First-principles data

- Cd3ZnS3Te [P1]: GW (G₀W₀@PBE) calculated widest gap near the Fermi level 1.214 eV, calculated gap between filled and empty levels 1.214 eV
- CaFeO2Cl [C2/m], (100) surface, 14.1 Å film: DFT (PBEsol) (remark: not the ground state) net moment 0.72 μB per atom
- Hf4NiSi [I422], Au substituting for Ni, 1 in 4: HSE06 hybrid DFT (remark: doubtful: it includes the strain energy of another functional's geometry) substitution energy 0.10 eV
- Ti4SbN2S [P-6m2, No. 187], (11-20) surface plane, 4.8 Å film: r2SCAN meta-GGA mean distance to the nearest neighbour 2.166 Å, distance between the film's outermost nuclei 4.171 Å, shortest distance between two atoms 1.966 Å
- SnGe4Si [Cm, No. 8], neutral Sn_Ge (site 8 of 8), 36-atom cell, from the pure elements: PET-OMAD-S (machine-learned potential) defect formation energy 0.15 eV
- TiMo3S5Se3 [Cm, No. 8], N_Se (site 2 of 3), 1 in 6: rVV10 substitution energy 1.23 eV
- Sr-La-Ir-Ga compound SrLaIr2Ga2 [P-3m1, No. 164], (11-20) surface plane, 8.6 Å film: DFT-LDA work function 3.32 eV
- WV3Se8 (tungsten vanadium selenide) [Cm, No. 8], two-dimensional (2D) nanosheet, 1 layer: HSE06+D3(BJ) (remark: doubtful) electron affinity 5.57 eV
- La7Bi3N2 [I4/mmm]: HSE06 hybrid DFT density of states within about 0.4 eV of the Fermi level 0.614 states/eV per atom
- In5Ga2P3As4 [Cm, No. 8], neutral V_As (site 2 of 4), 42-atom cell: HSE06 hybrid DFT (remark: doubtful) net spin moment of the cell 0.500 μB, largest spin moment on one atom 0.089 μB
- palladium silicide [P4/nmm, No. 129]: DFT-LDA (remark: doubtful: it includes the strain energy of another functional's geometry) energy of formation -0.66 eV per atom [experiment: Pd2Si (P-62m): formation enthalpy -240.2 kJ/mol]
- MgCdHg6S8 (magnesium cadmium mercury sulfide) [P-42m, No. 111], Br_S (next to 1 Cd and 3 Hg), 1 in 16: HSE06 hybrid DFT (remark: doubtful: it includes the strain energy of another functional's geometry) substitution energy 0.24 eV
- Y2Rh3Ge (yttrium rhodium germanide) [R-3m, No. 166], Ga_Ge, 1 in 4: BEEF-vdW (remark: doubtful: it includes the strain energy of another functional's geometry) substitution energy 0.13 eV
- Nb2VW [Fm-3m], (110) surface, 9.0 Å film: HSE12s+SOC work function 4.70 eV
- Pb3Sn2S3Se2 [Cm, No. 8], I_Se (next to 6 Pb), 1 in 6: r2SCAN meta-GGA substitution energy 0.70 eV
- MgZn3S4 (magnesium zinc sulfide) [P-43m, No. 215], As_S, 1 in 16: LDA+U net spin moment of the cell 1 μB, largest spin moment on one atom 0.305 μB
- CaCo2SiGe [I4mm, No. 107], neutral V_Ca, 25-atom cell, from the pure elements: DFT-LDA (remark: doubtful: it includes the strain energy of another functional's geometry) defect formation energy 3.71 eV
- FrK2CrO4 (francium potassium chromium oxide) [I-42m, No. 121], (1 0 0) surface plane, 15.9 Å film: HSE06 hybrid DFT calculated band gap 2.04 eV
- In3Ga2AlSb6 (indium gallium aluminum antimonide) [P-4m2, No. 115], Tl_In (site 2 of 2), 1 in 6: BEEF-vdW calculated gap between filled and empty levels 0.000 eV
- Hf-Ni-Au-Al compound HfNiAuAl [P-3m1, No. 164], (10-10) surface plane, 3.7 Å film: WC (remark: doubtful: it includes the strain energy of another functional's geometry) surface energy 2.48 J/m²
- FeCo3 [I4/mmm], (100) surface, 3.5 Å film: DFT (PBEsol) mean distance to the nearest neighbour 2.347 Å, distance between the film's outermost nuclei 2.073 Å, shortest distance between two atoms 2.324 Å
- enargite-type copper selenophosphate, Sn_Cu (site 1 of 2), 1 in 12: DFT-LDA (remark: doubtful: it includes the strain energy of another functional's geometry) substitution energy 0.59 eV
- V3Mo5N8 (vanadium molybdenum nitride) [P-6m2, No. 187], Ti_V (site 1 of 2), 11.1% Ti: r2SCAN meta-GGA density of states within about 0.4 eV of the Fermi level 0.452 states/eV per atom
- Ag5Pb2O6 (silver lead oxide) [P-31m, No. 162], neutral C_i, 26-atom cell, from the pure elements: BEEF-vdW (remark: doubtful: it includes the strain energy of another functional's geometry) defect formation energy 1.78 eV